Calculated properties

crystal & symmetry & case & method & remark & result \\
\hline
TiTaSi4 & F222 & neutral Ti vacancy, 36-atom cell & DFT-PBE & - & mean density of states in a window of roughly ±0.4 eV centred on EF 0.314 states/eV per atom \\
monoclinic Ni2Pt2GeSi3 & Pm & Pd_Pt (site 1 of 2), 25% Pd & r2SCAN+rVV10 & - & mean density of states in a window of roughly ±0.4 eV centred on EF 0.242 states/eV per atom \\
Si5C & I-4m2 & Ge substituting for Si (site 2 of 3), 1 in 45 & GFN1-xTB (tight binding) & - & mean density of states in a window of roughly ±0.4 eV centred on EF 0.133 states/eV per atom \\
hexagonal Hg3Li & P63/mmc & under +1.2% of biaxial strain in the (0001) plane & DFT-PBEsol & - & mean density of states in a window of roughly ±0.4 eV centred on EF 0.290 states/eV per atom \\
tetragonal Nb2SrBaO6 & P4/mmm & Sr_i×, 30-atom cell & DFT-r2SCAN & - & mean density of states in a window of roughly ±0.4 eV centred on EF 0.264 states/eV per atom \\
tetragonal Cu2ZrSc & P4/mmm & Va_Zr×, 32-atom cell & DFT-PBEsol & - & mean density of states in a window of roughly ±0.4 eV centred on EF 0.972 states/eV per atom \\
hexagonal MoTiS4 & P-6m2 & Sb_Ti, 1 in 4 & optB88-vdW & - & mean density of states in a window of roughly ±0.4 eV centred on EF 0.242 states/eV per atom \\
tetragonal Al6NbTi & P4/mmm & Cd_Al (next to 8 Al and 4 Nb), 1 in 24 & vdW-DF-C09 & - & mean density of states in a window of roughly ±0.4 eV centred on EF 0.374 states/eV per atom \\
lacunar spinel Ta4GaSe8 & - & Ga_Se× (3-fold site), 26-atom cell & DFT-r2SCAN & - & mean density of states in a window of roughly ±0.4 eV centred on EF 0.299 states/eV per atom \\
MgSnAs2 & R3m & Ge substituting for As (next to 3 Mg and 1 Sn), 1 in 14 & DFT-PBEsol & - & mean density of states in a window of roughly ±0.4 eV centred on EF 0.231 states/eV per atom \\
ZrTi5N6 & P-3m1 & neutral N vacancy (site 1 of 3), 48-atom cell & DFT-PBEsol & - & mean density of states in a window of roughly ±0.4 eV centred on EF 0.394 states/eV per atom \\
Fe2PtPd & Cmmm & - & DFT (LDA) & - & mean density of states in a window of roughly ±0.4 eV centred on EF 0.788 states/eV per atom; DOS spin polarization near EF -44.91 %; largest local spin magnetic moment μ_spin 2.815 μ_B \\
rhombohedral RuBiO3 & R3c & - & DFT-PBEsol & doubtful & mean density of states in a window of roughly ±0.4 eV centred on EF 0.626 states/eV per atom \\
trigonal TiSSe & P-3m1 & Cl_S, 1 in 8 & rev-vdW-DF2 & doubtful & mean density of states in a window of roughly ±0.4 eV centred on EF 0.453 states/eV per atom \\
hexagonal Ru2ZrBa3O9 & P63/mmc & - & PW91 & - & mean density of states in a window of roughly ±0.4 eV centred on EF 0.450 states/eV per atom \\
hexagonal WNbSe4 & P-6m2 & - & WC & - & mean density of states in a window of roughly ±0.4 eV centred on EF 0.412 states/eV per atom \\